Simulation summary

Within r2SCAN+rVV10 on r2SCAN geometries, the recoil ejection of Hf from the surface of bare non-crystalline HfO<sub>2</sub> (primary knock-on atom Hf, 1.85 Å deeper than the outermost atom, 5 Hf–O bonds to the slab, directed along the normal toward vacuum, 1.19 nm² cell, 0 K) (remark: not checked against measurements; a learned potential made the glass) is found to have a frozen-atom removal energy (to take neutral Hf far away with every atom frozen) of 23.67 eV.